{"formula": "Cl₆RbTa", "sg": "Cmme, no. 67", "case": "at 2.5 GPa", "xc": "rVV10", "unit-cell parameter a [angstrom]": 9.043, "lattice parameter b [angstrom]": 12.30, "lattice parameter c [angstrom]": 7.242, "ρ_calc [g/cm3]": 3.951, "mean nearest-neighbour distance [angstrom]": 2.600, "average distance from the Cl site to the atoms in its nearest-neighbour shell [angstrom]": 2.794}